When one HF molecule on free-standing graphene with a trivacancy (dissociated and chemisorbed) is calculated with RPBE-D3(0) on r2SCAN+rVV10 geometries (remark: bonds of the sheet break open; one such state, which may not be the lowest), the net spin magnetic moment μs is 0.99 Bohr magnetons.